compound & symmetry & system & method & result \\
\hline
Zn2SSe & P3m1, trigonal & - & GW (G0W0 from PBE) & calculated E_g (direct) 2.477 eV \\
ZrTiN2 & P-6m2, hexagonal & (0001) in-plane biaxial strain of +0.75% & PET-MAD-S 1.6 (machine-learned potential) & energy relative to the unstrained structure 2.231 meV/atom; mean in-plane normal stress in the tension-positive convention 4.268 GPa \\